Computed values

formula & space group & theory & result \\
\hline
trigonal rubidium nickel rhodium fluoride (RbNiRhF6) & P312, #149 & r2SCAN+U & electron effective mass for density of states calculations 24 mₑ; effective density of states in the conduction band at 300 K 2.9e+21 cm^-3; gap to the next-higher conduction band in the same spin channel 0.01 eV; spin splitting between the conduction band edges 0.00 eV; m*_DOS,h 39 mₑ; valence-band effective DOS at 300 K 6.1e+21 cm^-3 \\
Fr2TlScBr6 & Fm-3m & r2SCAN+rVV10 & formation energy -1.81 eV per atom \\